Q: What does WC give for SrPbSe<sub>2</sub> [P4/mmm, no. 123]?
A: The CBM effective mass is 0.14 m_e.

Task: estimate the r2SCAN result for In<sub>3</sub>Ga<sub>4</sub>PAs<sub>6</sub> [Cm, no. 8].
Answer: CBM effective mass 0.04 m_e